{"formula": "strontium niobium oxide (Sr5Nb5O17)", "sg": "Pnnm, #58", "case": "neutral strontium-site vacancy (V_Sr), 4g (0.49, 0.09, 0), strontium-rich growth", "xc": "DFT (r2SCAN)", "energy of formation [eV]": 3.26}
{"formula": "BaPdTeO6", "sg": "P312", "case": "O vacancy", "xc": "hybrid DFT (HSE06)", "ε(−/2−) − Ev [eV]": 3.11, "Ec − ε(−/2−) [eV]": 0.21}
{"formula": "K2NiF4-type Ca2SiO4", "sg": "I4/mmm", "case": "interstitial O", "xc": "r²SCAN with HSE06 band edges", "no-phonon line energy for hole trapping by the defect in charge state -1 [eV]": 3.13, "relaxation energy E_rel (hole capture, initial charge -1) [eV]": 2.31, "mean phonon energy ħω for hole capture at q = -1 [meV]": 32, "lower limit of the Huang-Rhys parameter for hole capture at q = -1": 72.9, "classical activation energy for non-radiative capture of a hole by the defect with charge -1 [eV]": 0.07}
{"formula": "CsCl-type PtSc", "case": "(111) surface, terminated by Sc over Pt", "xc": "DFT (r2SCAN)", "WF [eV]": 2.66}
{"formula": "potassium niobium sulfide (KNbS2)", "sg": "P63/mmc, #194", "case": "(10-10) surface, terminated by S over KNb, from the bulk band edges", "xc": "hybrid DFT (HSE06)", "E_vac − E_CBM [eV]": 2.06}
{"formula": "Ca4Ti3O10", "sg": "Pbca", "case": "(001) surface, ending in O over Ca, from the bulk band edges", "xc": "DFT (r2SCAN)", "VBM depth below vacuum [eV]": 4.55}
{"formula": "barium tin oxide (BaSnO2)", "sg": "P21/c, #14", "case": "(010) surface, terminated by BaSnO over O", "xc": "DFT (r2SCAN)", "mean tensile surface stress (τ11 + τ22)/2 [N/m]": 0.6}
{"formula": "ScTaO4", "sg": "Pnc2", "case": "Cl on O's site, site 4c at 0.19 0.21 0.29", "xc": "r²SCAN with HSE06 band edges", "remark": "further charges may be stable", "no-phonon line energy for hole trapping by the defect in charge state 0 [eV]": 4.60, "relaxation energy E_rel (hole capture, initial charge 0) [eV]": 0.83, "mean phonon energy ħω for hole capture at q = 0 [meV]": 82, "lower limit of the Huang-Rhys parameter for hole capture at q = 0": 10.1, "classical activation energy for non-radiative capture of a hole by the defect with charge 0 [eV]": 4.27, "emission maximum assuming radiative hole capture by a center of charge 0 [eV]": 3.77}
{"formula": "barium hafnium oxide (Ba2Hf3O8)", "sg": "C2/m, #12", "case": "hafnium-site vacancy (V_Hf), Wyckoff site 4h, x = 0, y = 0.26, z = 0.5", "xc": "r²SCAN with HSE06 band edges", "remark": "further charges may be stable", "ε(0/−) − Ev [eV]": 1.64, "Ec − ε(0/−) [eV]": 4.07, "ε(3−/4−) − Ev [eV]": 2.40, "Ec − ε(3−/4−) [eV]": 3.31}
{"formula": "Mo2RuB2", "sg": "Pnnm", "case": "dilute Ga solute", "xc": "DFT (r2SCAN)", "remark": "it replaces Ru; with a chemical potential of 0.0 eV for the replaced atom", "ΔH_sol (elemental solute reference) [eV]": 0.55}
{"formula": "Nb2B3", "sg": "Cmcm", "case": "(110) surface, ending in Nb over Nb and B", "xc": "DFT (r2SCAN)", "vertical relaxation of surface niobium (negative towards the centre of the slab) [Å]": -0.20}
{"formula": "yttrium tantalum oxide (YTa3O9)", "sg": "P21/m, #11", "case": "yttrium-site vacancy (V_Y)", "xc": "r²SCAN with HSE06 band edges", "remark": "By its imaginary polar vibration the perfect crystal would distort at 0 K, and these numbers are for the undistorted form", "number of unpaired electrons (q = +1)": 2, "number of unpaired electrons (q = -3)": 0.00}